Ag at the Σ11 STGB (boundary plane (332), tilt axis [1-10]) in fcc Cu (0.83 solutes per nm² of boundary) was studied in r2SCAN (remark: this method missed its lab check), where its most negative segregation energy among the sites, from the most stable site in bulk Cu (negative = attractive) equals -0.47 eV.